Relaxed structures from a DFT study of the aqueous equilibrium [TiO(OH)4]²⁻ + C6H6O ⇌ [TiO(C6H5O)(OH)3]²⁻ + H2O; ligand, in any protonation state: phenolate

They can include metastable forms and fragments. Learned potentials proposed many of the starting structures.

A dissolved species (6 C, 8 H, 5 O and 1 Ti atoms, charge -2, singlet), relaxed in B3LYP-D4 in a continuum of water:
20
pbc="F F F"
Ti 1.487 -1.92 0.467
O 0.61 -0.125 0.849
C -0.167 0.709 0.169
C -0.482 0.521 -1.2
C -1.295 1.433 -1.879
C -1.822 2.554 -1.228
C -1.52 2.75 0.127
C -0.709 1.847 0.816
H -0.08 -0.35 -1.72
H -1.52 1.261 -2.936
H -2.457 3.263 -1.765
H -1.922 3.62 0.655
H -0.475 2.005 1.873
O -0.364 -2.555 0.244
O 2.254 -1.604 -1.01
O 2.582 -1.438 2.038
O 2.086 -3.773 0.726
H -0.415 -3.484 -0.021
H 2.46 -0.506 2.27
H 1.75 -4.204 1.525

A dissolved species (6 C, 6 H, 4 O and 1 Ti atoms, charge -2, singlet), relaxed in B3LYP-D4 in a continuum of water:
17
pbc="F F F"
Ti -0.215 -0.929 -2.771
O -0.251 0.474 -1.411
C -0.188 0.474 -0.075
C 0.354 -0.612 0.648
C 0.405 -0.582 2.044
C -0.075 0.524 2.755
C -0.608 1.608 2.045
C -0.666 1.588 0.65
H 0.735 -1.477 0.099
H 0.828 -1.436 2.582
H -0.033 0.543 3.847
H -0.986 2.481 2.584
H -1.083 2.434 0.097
O -0.828 -0.239 -4.243
O 1.613 -1.518 -2.98
O -1.162 -2.284 -2.242
H 2.16 -1.05 -3.627

A dissolved species (6 C, 8 H, 5 O and 1 Ti atoms, charge -2, singlet), relaxed in B3LYP-D4 in a continuum of water:
20
pbc="F F F"
Ti -2.079 -0.225 -1.313
O -0.576 -0.862 -0.099
C 0.566 -0.348 0.341
C 1.01 0.951 -0.01
C 2.224 1.447 0.473
C 3.035 0.676 1.315
C 2.607 -0.611 1.669
C 1.396 -1.116 1.194
H 0.387 1.565 -0.663
H 2.54 2.454 0.186
H 3.984 1.07 1.688
H 3.226 -1.231 2.325
H 1.066 -2.121 1.473
O -1.186 0.364 -2.627
O -2.387 1.128 0.084
O -3.887 0.096 -2.017
O -2.475 -2.156 -1.419
H -3.091 1.751 -0.142
H -4.609 -0.157 -1.423
H -1.751 -2.672 -1.038

A dissolved species (6 C, 8 H, 5 O and 1 Ti atoms, charge -2, singlet), relaxed in B3LYP-D4 in a continuum of water:
20
pbc="F F F"
Ti 2.116 -0.332 -1.24
O 0.967 0.355 0.274
C -0.312 0.185 0.601
C -1.016 -1.008 0.312
C -2.354 -1.158 0.689
C -3.032 -0.131 1.357
C -2.346 1.055 1.646
C -1.01 1.216 1.275
H -0.495 -1.815 -0.207
H -2.872 -2.093 0.456
H -4.079 -0.254 1.648
H -2.859 1.869 2.167
H -0.477 2.144 1.503
O 2.102 -2.021 -1.143
O 3.358 0.187 -2.696
O 3.599 0.299 -0.067
O 0.647 0.048 -2.47
H 4.274 0.241 -2.387
H 3.369 0.231 0.871
H 0.419 0.981 -2.589

A dissolved species (6 C, 8 H, 5 O and 1 Ti atoms, charge -2, singlet), relaxed in B3LYP-D4 in a continuum of water:
20
pbc="F F F"
Ti 0.803 2.305 0.581
O -0.251 0.972 -0.536
C -0.463 -0.335 -0.424
C -0.524 -0.987 0.832
C -0.756 -2.364 0.913
C -0.931 -3.132 -0.243
C -0.872 -2.498 -1.492
C -0.641 -1.125 -1.586
H -0.396 -0.395 1.741
H -0.8 -2.84 1.897
H -1.11 -4.208 -0.174
H -1.006 -3.082 -2.407
H -0.593 -0.634 -2.562
O 2.196 0.92 0.693
O -0.073 2.356 2.03
O 0.032 3.631 -0.664
O 2.304 3.56 0.805
H 1.888 0.004 0.642
H -0.842 3.374 -0.992
H 2.036 4.479 0.946

A dissolved species (6 C, 6 H, 4 O and 1 Ti atoms, charge -2, singlet), relaxed in B3LYP-D4 in a continuum of water:
17
pbc="F F F"
Ti -0.994 2.723 0.628
O -0.685 0.868 1.165
C -0.076 -0.165 0.571
C 0.426 -1.229 1.351
C 1.057 -2.318 0.746
C 1.204 -2.379 -0.646
C 0.706 -1.329 -1.427
C 0.073 -0.234 -0.832
H 0.314 -1.183 2.437
H 1.44 -3.13 1.371
H 1.699 -3.233 -1.115
H 0.809 -1.36 -2.515
H -0.32 0.579 -1.448
O 0.459 3.366 -0.068
O -2.433 2.745 -0.66
O -1.492 3.611 2.038
H -2.187 2.667 -1.594

A dissolved species (6 C, 6 H, 4 O and 1 Ti atoms, charge -2, singlet), relaxed in B3LYP-D4 in a continuum of water:
17
pbc="F F F"
Ti -2.068 0.41 -2.071
O -1.477 0.276 -0.213
C -0.293 0.162 0.398
C 0.899 -0.09 -0.318
C 2.119 -0.212 0.353
C 2.186 -0.088 1.745
C 1.009 0.161 2.462
C -0.216 0.284 1.803
H 0.854 -0.19 -1.406
H 3.028 -0.408 -0.223
H 3.142 -0.185 2.265
H 1.043 0.259 3.551
H -1.135 0.477 2.363
O -3.761 0.799 -2.046
O -1.749 -1.298 -2.912
O -1.136 1.609 -2.915
H -2.445 -1.966 -2.835

A dissolved species with 12 outer waters (6 C, 32 H, 17 O and 1 Ti atoms, charge -2, singlet), relaxed in B3LYP-D4 in a continuum of water:
56
pbc="F F F"
Ti -0.554 0.633 0.798
O -1.676 -0.849 -0.098
C -1.797 -2.152 0.21
C -1.672 -2.619 1.536
C -1.811 -3.98 1.826
C -2.079 -4.905 0.811
C -2.21 -4.447 -0.507
C -2.07 -3.091 -0.809
H -1.474 -1.903 2.334
H -1.71 -4.318 2.861
H -2.187 -5.967 1.042
H -2.423 -5.155 -1.312
H -2.174 -2.74 -1.838
O 0.864 -0.763 0.848
O -1.156 0.761 2.361
O -1.71 1.83 -0.299
O 0.87 1.943 0.638
H 0.535 -1.66 1.008
H -2.613 1.503 -0.453
H 0.724 2.762 1.16
O -0.83 2.219 -2.812
H 0.088 2.523 -2.618
H -1.208 2.116 -1.896
O 0.301 4.333 2.021
H 0.93 5.031 1.785
H -0.473 4.469 1.415
O 4.117 -2.334 -0.525
H 3.944 -1.822 0.3
H 3.388 -2.055 -1.11
O -1.838 4.391 0.333
H -1.803 3.42 0.071
H -1.659 4.879 -0.484
O -1.518 -0.438 4.739
H -1.868 -1.319 4.539
H -1.389 -0.013 3.849
O 1.803 -1.023 -1.667
H 1.487 -0.92 -0.726
H 0.978 -0.892 -2.193
O -0.706 -0.55 -2.747
H -1.11 -0.67 -1.858
H -0.72 0.429 -2.879
O -4.016 0.099 -1.062
H -3.174 -0.329 -0.765
H -3.953 0.116 -2.029
O 3.611 1.75 0.65
H 2.623 1.825 0.697
H 3.769 1.515 -0.289
O 3.415 -0.808 1.711
H 2.448 -0.83 1.477
H 3.662 0.101 1.421
O 1.615 2.986 -1.788
H 1.323 2.632 -0.908
H 2.346 2.385 -2.04
O 3.556 0.982 -2.064
H 2.94 0.203 -1.975
H 4.242 0.716 -2.694

A dissolved species with 12 outer waters (6 C, 32 H, 17 O and 1 Ti atoms, charge -2, singlet), relaxed in B3LYP-D4 in a continuum of water:
56
pbc="F F F"
Ti 0.573 0.518 0.068
O -0.839 -0.318 -1.098
C -1.344 -1.557 -1.13
C -1.594 -2.292 0.047
C -2.156 -3.569 -0.022
C -2.482 -4.145 -1.257
C -2.239 -3.42 -2.43
C -1.677 -2.14 -2.372
H -1.349 -1.844 1.012
H -2.345 -4.121 0.903
H -2.921 -5.144 -1.304
H -2.491 -3.852 -3.402
H -1.498 -1.567 -3.286
O 1.47 -1.166 0.082
O -0.175 0.693 1.61
O 0.151 2.117 -1.002
O 2.331 1.411 0.322
H 1.468 -1.728 -0.723
H -0.724 2.107 -1.414
H 2.288 2.378 0.306
O 1.589 -2.726 -2.287
H 0.661 -2.674 -2.568
H 2.048 -1.979 -2.745
O 0.328 4.285 0.581
H 0.526 3.877 1.455
H 0.271 3.503 -0.038
O 4.305 0.291 -1.088
H 3.584 0.8 -0.619
H 4.423 -0.475 -0.489
O -2.673 1.812 1.711
H -2.539 2.779 1.579
H -1.763 1.419 1.699
O -3.195 1.097 -0.913
H -3.123 1.367 0.035
H -2.332 0.648 -1.07
O 1.048 -0.63 3.615
H 0.693 -0.268 4.441
H 0.537 -0.17 2.894
O 3.963 -1.658 1.008
H 3.031 -1.553 0.676
H 4.002 -0.961 1.697
O -4.857 -1.082 -1.277
H -4.278 -0.295 -1.122
H -4.246 -1.763 -1.596
O 3.433 0.575 2.679
H 3.046 0.938 1.84
H 2.659 0.165 3.125
O -2.31 4.545 1.213
H -1.36 4.524 0.922
H -2.811 4.78 0.418
O 0.628 2.884 2.991
H -0.114 3.133 3.56
H 0.325 2.059 2.526
O 2.956 -0.573 -3.284
H 3.49 -0.266 -2.502
H 3.605 -0.764 -3.977

A dissolved species with 12 outer waters (6 C, 34 H, 18 O and 1 Ti atoms, charge -2, singlet), relaxed in B3LYP-D4 in a continuum of water:
59
pbc="F F F"
Ti 0.481 0.155 0.311
O -0.566 -1.06 -0.949
C -0.813 -2.381 -0.885
C -0.566 -3.141 0.278
C -0.853 -4.509 0.303
C -1.389 -5.151 -0.819
C -1.64 -4.401 -1.974
C -1.357 -3.034 -2.012
H -0.153 -2.653 1.161
H -0.652 -5.078 1.215
H -1.61 -6.221 -0.793
H -2.062 -4.884 -2.86
H -1.555 -2.451 -2.913
O 1.96 -1.079 0.231
O -0.37 -0.098 1.754
O -0.363 1.633 -0.689
O 1.852 1.541 0.778
H 2.712 -0.814 -0.32
H -1.277 1.456 -0.971
H 1.484 2.437 0.843
O 1.335 2.132 -2.756
H 2.205 1.955 -2.334
H 0.692 2.041 -2.006
O -2.972 0.737 1.418
H -3.083 0.664 0.449
H -2.053 0.404 1.578
O -2.358 0.809 -4.095
H -2.806 0.227 -4.726
H -1.456 0.411 -3.972
O 2.844 -2.577 2.288
H 2.509 -2.073 1.497
H 3.647 -2.075 2.546
O -2.921 0.256 -1.411
H -2.121 -0.308 -1.284
H -2.882 0.502 -2.362
O 0.104 -0.247 -3.524
H -0.119 -0.563 -2.615
H 0.636 0.567 -3.364
O -2.657 3.446 1.888
H -1.775 3.653 1.502
H -2.773 2.476 1.736
O 2.855 0.991 3.221
H 2.213 0.331 3.564
H 2.506 1.211 2.312
O 4.925 -0.747 2.885
H 5.372 -0.831 3.741
H 4.227 -0.053 3.027
O -0.172 3.867 0.684
H -0.283 3.065 0.089
H -0.127 4.628 0.088
O 1.03 -1.103 3.861
H 1.639 -1.724 3.4
H 0.451 -0.767 3.131
O -4.487 4.711 0.285
H -3.823 4.239 0.848
H -4.471 4.237 -0.56
O 3.609 1.5 -1.217
H 4.272 2.194 -1.086
H 3.007 1.549 -0.417

A dissolved species with 12 outer waters (6 C, 34 H, 18 O and 1 Ti atoms, charge -2, singlet), relaxed in B3LYP-D4 in a continuum of water:
59
pbc="F F F"
Ti 0.11 1.242 -0.322
O -1.194 0.014 -1.293
C -1.505 -1.275 -1.123
C -1.44 -1.906 0.139
C -1.782 -3.252 0.278
C -2.191 -4.009 -0.828
C -2.257 -3.393 -2.083
C -1.921 -2.044 -2.234
H -1.12 -1.327 1.004
H -1.726 -3.715 1.267
H -2.454 -5.063 -0.712
H -2.575 -3.966 -2.958
H -1.979 -1.562 -3.213
O 1.282 -0.252 -0.16
O -0.811 1.513 1.112
O -0.334 2.48 -1.779
O 1.649 2.415 0.007
H 1.37 -0.811 -0.96
H -1.217 2.352 -2.168
H 1.451 3.362 0.049
O 1.449 1.165 -3.531
H 2.338 1.238 -3.113
H 0.84 1.704 -2.974
O -2.823 -1.132 3.324
H -2.684 -1.988 2.891
H -3.078 -0.521 2.588
O -0.246 4.971 -0.636
H -0.291 4.104 -1.113
H -0.566 4.749 0.265
O -1.093 4.054 1.908
H -1.014 3.095 1.639
H -2.039 4.19 2.068
O 4.225 -0.196 2.272
H 3.319 -0.594 2.326
H 4.817 -0.947 2.114
O -3.345 0.686 1.311
H -2.407 1.007 1.189
H -3.529 0.172 0.511
O 1.385 -1.504 -2.745
H 0.485 -1.866 -2.78
H 1.302 -0.581 -3.089
O -3.057 1.469 -2.535
H -2.428 0.851 -2.074
H -3.619 1.817 -1.828
O -0.323 0.204 3.436
H -0.473 0.728 2.605
H -1.14 -0.335 3.51
O 4.173 1.668 0.151
H 4.213 0.981 0.853
H 3.222 1.982 0.15
O 4.041 0.99 -2.483
H 4.203 0.04 -2.584
H 4.13 1.16 -1.508
O 1.697 -1.248 2.242
H 1.53 -0.936 1.304
H 1.007 -0.774 2.768
O 1.18 -3.937 2.334
H 1.873 -4.304 2.902
H 1.37 -2.965 2.307
